Computed values

## Li₇SbTe₂ [Cmcm]
r2SCAN+rVV10 results
net magnetic moment μ: 0.0 Bohr magnetons per atom